Calculations on the band of the rock of CH3 bonded to N (mixed with the antisymmetric N-C stretch of CH3 bonded to N; the 2nd highest in wavenumber of 4 such; 2 modes per cell) at the reacting site before the step O-H* + O-SiMe2(NMe2)* → (O)2SiMe2* + HNMe2 (earlier: SiMe2(NMe2)2 binds at O-H and loses NMe2 as HNMe2) on amorphous SiO2 slab bearing 4.1 OH per square nanometer of surface (1.5 nm² surface cell) with PBEsol (remark: not checked against measurements; one small patch, and a learned potential made the glass; rough, from few k-points) yield a sum of the two in-plane components of the infrared intensity per cell of 110 km/mol.